DFT results

Within r²SCAN, Ag3Au2Zn (Cmmm) is found to have an unscreened Drude ħω_p of 8.36 eV, a minimum unscreened ħω_p over polarizations of 8.20 eV, a Q_LSP (−ε′/ε″) at 633 nm of 3.6, an opaque-surface solar absorptance α_sol of 15 %, a visible light transmittance of a 10 nm film of 47 % and a hyperbolic window width of 0.00 eV.
Within r2SCAN+U, Ba3CoMn2O9 (C2/m) is found to have a band gap pressure coefficient of -18.4 meV/GPa, a theoretical band-gap deformation potential dE_g/d ln V of 2.21 eV, a theoretical hydrostatic deformation potential of the lowest direct gap (dE/d ln V) of 1.85 eV, a d ln M/d ln V of 0.51 and a K of 120 GPa.
Cs2Pt(CO3)2 (C2/m) was studied in r²SCAN, where its atomic volume equals 18 Å³/atom.
RbKCdI4 (P2_1/m) was studied in r2SCAN+rVV10, where its Vzz(Rb) equals -1.41 ×10²¹ V/m², its electric field gradient asymmetry η at the rubidium nucleus equals 0.02, its Rb quadrupolar coupling constant CQ (absolute value) equals 4.54 MHz, its highest pure quadrupole resonance frequency of rubidium equals 2.27 MHz, its Vzz(K) equals 0.71 ×10²¹ V/m² and its electric field gradient asymmetry η at the potassium nucleus equals 0.90.
HfZr2N3 (Immm) was studied in r²SCAN, where its N(EF) with SOC equals 0.31 per eV per atom and its cohesive energy Ec including the spin-orbit interaction equals 7.18 eV per atom.
Within r2SCAN+rVV10, BaSb2 (Pc) is found to have a dNN(Sb–Sb) of 2.80 Å and a Ba–Sb nearest-neighbor distance of 3.45 Å.
Ca2RuCu3Ge4 (P-4m2) was studied in r²SCAN, where its theoretical Eg equals 0.0 eV.
Ca3Mg2Cu4 (C2/m) was studied in r²SCAN, where its interband imaginary permittivity ε″ at 3 eV equals 3.7 and its interband imaginary permittivity ε″ at 5 eV equals 3.4.